Computed values

formula	case	theory	remark	Hirshfeld partial charge of each CH moiety [e]	charge on each nitrogen atom by Hirshfeld partitioning [e]	sum of Hirshfeld atomic spin populations within each CH group	Hirshfeld atomic spin population of each N
gaseous pyrazine⁻	doublet, anion of: pyrazine	ωB97X-D3(BJ)	more diffuse functions might bind the anion more; the ion is at best metastable	-0.08	-0.34	0.09	0.32